ordinary oxygen site in the vicinity of the interface of amorphous SiO2 on amorphous InGaZnO4, model #2 (1.7 Å into the amorphous SiO2 from interface 1, total charge +1, reaction: O-H → H on another O, sought towards the channel's middle) was studied in HSE06 + transition-state theory with a kT/h prefactor (remark: one path at one site in one model; not checked against measurements), where its zero-point-corrected log10 of the reverse reaction rate in s⁻¹ at 125 °C equals -1.2 and its zero-point-corrected log10 of the reverse reaction rate in s⁻¹ at 400 °C equals 4.8.
Within ωB97M-V//ωB97X-D3(BJ), the fragmentation of gaseous GeH(NH2) into GeH and NH2⁻ upon electron capture (remark: not checked against measurements) is found to have a thermochemical onset at 0 K of 3.07 eV.